Simulation summary

According to TM, ScPt7 (No. 225) has a density of states within about 0.2 eV of the Fermi level of 1.055 states/eV per atom.
According to r²SCAN+SOC, Sr2BiSbO6 (No. 148) has a volume of 15 Å³ per atom.